Computed values

the indium aluminum antimonide InAl5Sb6 (P31m) (biaxial ε∥ = +1.2%, (10-10) plane) was studied in AM05, where its calculated band gap equals 0.87 eV.
Within LAK, Li2AuSb (F-43m) is found to have a density of states within about 0.2 eV of the Fermi level of 0.056 states/eV per atom.
When Ni (Fm-3m) is measured, a = 3.52 Å (cubic, 300 K) and the density is 8.908 g/cm³ (fcc). Within PBEsol, face-centered cubic Ni is found to have a lattice constant a of 3.463 Å, a density of 9.389 g/cm³ and a mean distance to the nearest neighbour of 2.449 Å.
In8N5Sb3 (Pm) was studied in PET-MAD-S 1.6 (machine-learned potential) (remark: without LO-TO splitting), where its highest zone-center phonon frequency equals 646 cm⁻¹.
Within PET-MAD-S 1.6 (machine-learned potential), the indium scandium nitride InSc5N6 (Cm) is found to have a formation energy of -1.75 eV per atom.
Within r2SCAN, Ti3Cu2Al (Pmmn) (+2.4% uniaxial strain along [010]) is found to have a lattice constant a of 2.896 Å, a lattice constant b of 8.843 Å, a lattice constant c of 7.041 Å, a density of 5.482 g/cm³, a mean distance to the nearest neighbour of 2.606 Å and a shortest distance from Ti to its first shell of neighbours of 2.697 Å.
Within PBEsol, G-phase Ti6Ni16Ge7 (biaxial ε∥ = +1.2%, (110) plane) is found to have a density of states within about 0.4 eV of the Fermi level of 0.718 states/eV per atom, an energy relative to the unstrained cell of 3.623 meV/atom and a mean in-plane stress, positive in tension of 3.803 GPa.
ScCuSTe (Pmm2) (uniaxial strain ∥ [001]: -3%, transverse dimensions constant) was studied in PBEsol, where its calculated band gap equals 0.00 eV.
the barium lead tin oxide BaPbSn2O6 (Amm2) was studied in PBEsol (remark: doubtful), where its hole mass (harmonic mean over directions) equals 1.395 m_e.
the potassium sodium silver antimonide KNa4AgSb2 (R-3m) was studied in SevenNet-0+D3(BJ) (machine-learned potential), where its volume equals 27.5 Å³ per atom.
Within revPBE+D3(BJ), wurtzite AlN (biaxial ε∥ = -1.5%, (0001) plane) is found to have an energy relative to the unstrained cell of 7.014 meV/atom and a mean in-plane stress, positive in tension of -7.359 GPa.
Gd3WO6Cl3 (P63/m) was studied in PBE+U, where its largest spin moment on one atom equals 6.840 μB.
Within MACE-MPA-0 (machine-learned potential), GeSi5C5Sn (P3m1) is found to have a bulk modulus of 143 GPa.
As measured, AgInO2 (R-3m) has a band gap of 1.92 eV (α, delafossite). delafossite AgInO2 was studied in r2SCAN, where its calculated band gap equals 0.72 eV.
the scandium indium aluminum nitride Sc2InAlN4 (Pmmm) was studied in GW (G₀W₀@PBE), where its calculated smallest direct gap equals 1.879 eV.
GaB5As6 (Pmm2) was studied in MACE-MPA-0 (machine-learned potential), where its volume equals 15.1 Å³ per atom.
Within PBE, NaCl-type HfC (remark: without LO-TO splitting) is found to have a highest zone-center phonon frequency of 424 cm⁻¹.
Within RPBE, the cadmium mercury telluride CdHgTe2 (P-6m2) (pressure: 0.5 GPa) (remark: doubtful) is found to have a density of states within about 0.2 eV of the Fermi level of 0.206 states/eV per atom.
MnFeNi6 intermetallic (P4/mmm) was studied in MACE-MPA-0 (machine-learned potential), where its shear modulus (Hill average) equals 99.37 GPa, its Young's modulus (Hill average) equals 255.2 GPa, its elastic constant C11 equals 289.1 GPa, its elastic constant C12 equals 151.0 GPa, its elastic constant C13 equals 153.2 GPa and its elastic constant C33 equals 282.4 GPa.
the zirconium nickel phosphide Zr2NiP (P21/m) was studied in PBE, where its shortest distance from Zr to its first shell of neighbours equals 2.674 Å and its longest distance from Zr to its first shell of neighbours equals 2.881 Å.
ZrO2 (P42/nmc) was studied in PBE (remark: doubtful), where its hole mass (harmonic mean over directions) equals 1.488 m_e.
RuCu2Al6 (I4/mmm) (at 4.5 GPa) was studied in LDA, where its volume equals 15.1 Å³ per atom.
Within PBEsol, OsGe (P213) (-0.8% biaxial strain in the (111) plane) is found to have a volume of 14.4 Å³ per atom.
Within PBEsol, KTe2Se6 (R-3m) is found to have a density of states within about 0.4 eV of the Fermi level of 0.535 states/eV per atom.